Calculated properties

| crystal | space group | functional | result |
|---|---|---|---|
| Cu3AgGa2Al2Te8 | C2 | r2SCAN | harmonic mean of the directional hole effective masses 0.210 m₀; excess enthalpy over a mechanical mixture of I-42m Cu2GaAlTe4 and I-42m Ag2GaAlTe4 4.860 meV per atom |
| Na2AlScSe4 | P2/m | HSE06 | harmonic mean of the directional hole effective masses 0.410 m₀ |
| Na3H2I | Immm | r2SCAN | harmonic mean of the directional hole effective masses 1.389 m₀ |
| CsLiCu2Br4 | I222 | r2SCAN | harmonic mean of the directional hole effective masses 1.751 m₀ |